First-principles data

At the DFT (r2SCAN) level, monoclinic GaZrHf3Si (No. 5) shows a volumetric mass density of 10.40 g/cm^3, a mean distance to the closest neighbouring atom of 2.763 Å, a lattice constant a of 5.260 Å, a b of 9.357 Å, a c lattice constant of 5.385 Å and a conventional-cell β of 119.2 degrees.
At the DFT-PBEsol level, the (110) surface of Co2AgAl3 (P4/mmm) (10.0 Å film) shows an E_vac − E_F of 4.80 eV.
According to DFT-PBEsol, a bromine-on-iron substitution (site 2 of 2) in beta-FeSi2 (substitution level 1/16) has a net spin magnetisation per cell of 0.906 μB and a highest spin moment of any atom of 0.193 μB.
At the TM level, neutral interstitial magnesium in orthorhombic InSc2Mg (No. 47) (32-atom simulation cell) shows an electronic density of states near the Fermi level (within about 0.4 eV) of 0.869 states/eV per atom.